DFT results

compound & symmetry & system & theory & remark & result \\
\hline
Nb$_6$O & P4$_2$/mnm & (112) surface plane & r²SCAN & - & surface energy 2.0 J/m² \\
SrRh2O4 & Pnma & - & r²SCAN & - & bulk modulus 191 GPa \\
Sn$_4$Cu$_5$ & Pmm2 & slab: large & r²SCAN & −0.33 eV on another face & adsorption energy of CO by r2SCAN -0.81 eV \\
Ba$_4$SiTeSe & I2$_1$2$_1$2$_1$ & - & r²SCAN+rVV10 & - & net moment 0.0 μB per atom \\